When the Σ13 (431)[-111] symmetric tilt grain boundary in CsCl-type RuAl is calculated with r2SCAN, the shortest Al-Al distance is 2.59 Å, the shortest Al-Ru distance is 2.40 Å and the shortest Ru-Ru distance is 2.44 Å.
When the Σ37 (610)[001] symmetric tilt grain boundary in CsCl-type IrAl is calculated with r2SCAN, the shortest Al-Al distance is 2.61 Å, the shortest Al-Ir distance is 2.46 Å and the shortest Ir-Ir distance is 2.61 Å.
We ran r2SCAN on aluminum (Al) in Fm-3m (under a constant hydrostatic tension of 2 GPa, in tension along [100], other stresses relaxed, stress and strain counted from the hydrostatic state) (remark: past the first instability in r2SCAN) and found that its shortest Al-Al distance (among the unstrained crystal's neighbours, at the highest stress) is 2.73 Å and its longest Al-Al distance (among the unstrained crystal's neighbours, at the highest stress) is 3.25 Å.
We ran r2SCAN on the Σ3 (55-1)/(117)[1-10] asymmetric tilt grain boundary in CsCl-type RhAl and found that its shortest Al-Al distance is 2.70 Å, its shortest Al-Rh distance is 2.42 Å and its shortest Rh-Rh distance is 2.73 Å.
When the Σ27 (115)[1-10] symmetric tilt grain boundary in CsCl-type NiAl is calculated with r2SCAN, the shortest Al-Al distance is 2.59 Å, the shortest Al-Ni distance is 2.29 Å and the shortest Ni-Ni distance is 2.44 Å.